Simulation summary

rev-vdW-DF2 run on Si-terminated NiSi2(111) with an adsorbed N atom finished: adsorbate net charge from Bader charge analysis = -1.83 e, work function shift on adsorption at 1 adsorbate per 1.15 nm² = 0.20 eV, highest adsorbate normal-mode frequency (harmonic approximation) = 625 cm-1